At the PBEsol+SOC level, WMo7 in P2/m shows a N(E) within ~0.2 eV of EF of 0.626 states/eV per atom.
At the DFT (LDA) level, HfTiNbN3 (hafnium titanium niobium nitride) in P3m1, trigonal shows a N(E) within ~0.2 eV of EF of 0.369 states/eV per atom.
According to DFT-PBEsol, intermetallic Pd3AgCuIn in P-6m2, hexagonal (under 2.5 GPa) has a N(E) within ~0.2 eV of EF of 0.367 states/eV per atom.
At the DFT-PBE level, ordered Si1.5Ge0.5C in I-4m2, tetragonal shows a N(E) within ~0.2 eV of EF of 0.196 states/eV per atom.
According to DFT-r2SCAN, LaNbCoAu in Amm2 has a N(E) within ~0.2 eV of EF of 0.779 states/eV per atom and a ⟨vF⟩ of 3.309 10⁵ m/s.
At the DFT-PBEsol level, ordered W0.5Mo0.5N in Pmc21, orthorhombic (biaxially strained by -1.5% in the (100) plane) shows a N(E) within ~0.2 eV of EF of 0.372 states/eV per atom, a strain energy of 11.08 meV atom⁻¹ and an average in-plane normal stress (+ tensile, − compressive) of -12.28 GPa.
At the DFT-PBEsol level, YAgGe (yttrium silver germanide) in P-62m, hexagonal shows a N(E) within ~0.2 eV of EF of 0.147 states/eV per atom, a Voigt–Reuss–Hill shear modulus of 57.81 GPa, an aggregate Young's modulus Y (VRH) of 144.5 GPa, an elastic modulus C11 of 162.4 GPa, an elastic modulus C12 of 53.50 GPa and an elastic modulus C13 of 68.48 GPa.
At the DFT-PBE level, ordered Cd0.5Hg0.5O in P4/mmm, tetragonal (biaxially strained by +2.4% in the (001) plane) shows a N(E) within ~0.2 eV of EF of 0.145 states/eV per atom, a strain energy of 4.398 meV atom⁻¹, an average in-plane normal stress (+ tensile, − compressive) of 2.125 GPa and a ⟨vF⟩ of 3.778 10⁵ m/s.